First-principles data

Compound, System, Functional, Remark, log10 k_fwd (s⁻¹) at 200 °C, log10 k_fwd (s⁻¹) at 300 °C, log10 k_fwd (s⁻¹) at 400 °C, "log10 of the reverse rate coefficient in s⁻¹ per surface site at 300 °C, for unit coverages of the reacting species", log10 of the probability of reaction per surface impingement from the gas at 300 °C
the reaction Ru(tmm)(CO)3* → Ru(CO)3* + tmm* on Ru(10-15), tmm: trimethylenemethane, harmonic transition-state theory on RPBE//rev-vdW-DF2, an earlier saddle may be higher; it probably has a faster way to split; no saddle was found on the path, 12.9, 13.1, 13.1, 3.2, 0.0